Simulation summary

[B3LYP] ZnMg₃STe₃ in R3m, #160: V/N = 30.5 Å^3/atom
[GGA-PBEsol] Ba4Y3LuO10 in Cm (remark: doubtful): harmonic mean of the directional hole effective masses = 0.881 m0
[r²SCAN] ZnBe₃S₃Se in P3m1, #156 (remark: without LO-TO splitting): highest-frequency Γ mode without LO–TO splitting = 629 cm^-1
[MS2] Y3CuAl3Ge2 in P-62m: V/N = 19.4 Å^3/atom
[r²SCAN] BiIn₂YSeS₃ in Pm, #6 (remark: doubtful): effective mass of electrons = 0.30 m0
[PET-OMat-S (machine-learned potential)] FeNbTi in Imma, #74: incompressibility = 167 GPa
[HSE] Ag₂BaS₂ in I4₁/amd, #141: crystal density = 5.105 g/cc, mean nearest-neighbor separation = 2.529 angstrom, length of lattice vector a = 6.456 angstrom, lattice parameter c = 13.03 angstrom, average Ba-site bond length (6 nearest neighbors) = 3.200 angstrom
[DFT-LDA] MgZn2Te3 in C2221, on the lattice of CdZn2Te3: calculated band-gap energy = 1.41 eV
[r²SCAN] In₂AlMgSr₂ in Cm, #8, +0.75% uniaxial deformation along [010]: length of lattice vector a = 11.72 angstrom, b = 4.990 angstrom, lattice parameter c = 8.147 angstrom, crystal density = 4.352 g/cc, mean nearest-neighbor separation = 3.059 angstrom, shortest center-to-vertex distance in the Sr coordination polyhedron = 3.417 angstrom
[PBEsol+D3] AsSBr in P2₁/m, #11 (remark: without LO-TO splitting): highest-frequency Γ mode without LO–TO splitting = 324 cm^-1
[GGA-PBEsol] KNaZn2P2 in P-3m1: stiffness matrix element C13 = 13.49 GPa, stiffness matrix element C33 = 44.62 GPa, stiffness matrix element C44 = 18.63 GPa, ν (Hill average) = 0.218, speed of sound (longitudinal, polycrystalline) = 5.058 km/s, polycrystalline transverse sound velocity = 3.038 km/s
[SCAN+rVV10] KCdSbBr3Cl3 in P1 (remark: doubtful: it includes the strain energy of another functional's geometry): formation enthalpy = -1.32 eV/atom
[GGA-PBEsol] Cd4HgSe5 in R3m, at 2 GPa: V/N = 27.3 Å^3/atom
[GGA-PBEsol] Cd5S4Se in Cm: formation enthalpy = -0.63 eV/atom
[HSE] PtBaRb₂O₄ in I-4m2, #119, keeping the K₂BaPtO₄ lattice (remark: doubtful): calculated Eg (direct) = 0.663 eV
[PET-OMat-S (machine-learned potential)] Ni₂CaSi in R-3m, #166: formation enthalpy = -0.53 eV/atom